{"formula": "SnInPt4Ba2 (10-10) surface", "sg": "P-3m1", "case": "film thickness 4.0 Å", "xc": "r2SCAN+SOC", "surface energy [J/m2]": 1.11}